First-principles data

GdTa2BeB5 in P63/mmc by DFT (r2SCAN) => G 222 GPa, Young's modulus 507 GPa
CaYPt in Pnma by DFT (PBE) => net magnetization 0.00 Bohr magnetons per atom
CsH4BO4 in I-4 by DFT (PBE) => atomic volume 12.8 Å^3/atom
BaPtAs in P-6m2 by r2SCAN+rVV10 => net magnetization 0.00 Bohr magnetons per atom